Computed values

non-crystalline Hf$_{0.66}$Ti$_{0.19}$Zr$_{0.15}$O$_{2}$ by r2SCAN+rVV10 (remark: a learned potential made the glass) → density 7.928 g/cm³, Young's modulus 145 GPa, mean coordination of the cations 6.28, mean bond length 2.081 Å, formation energy -3.64 eV/atom